DFT results

DFT-r2SCAN run on CaLa₃O₄Se₃ (#38), (001) facet finished: surface energy = 0.65 J/m²
DFT-r2SCAN run on ScMn₂Pt₉ (#123), (113) facet finished: surface energy = 1.81 J/m²
r²SCAN+rVV10 run on CaGa2O4 (Fd-3m), (100) surface finished: surface energy = 0.90 J/m²
DFT-r2SCAN run on Ca₂GaSbO₆ (#148), (02-21) facet (remark: may be polar) finished: surface energy = 1.43 J/m²